DFT results

formula	space group	functional	average Cl-site bond length (3 nearest neighbors) [Å]
monoclinic AlNbAs2Cl2	P2/m	r²SCAN+D3(BJ)	2.549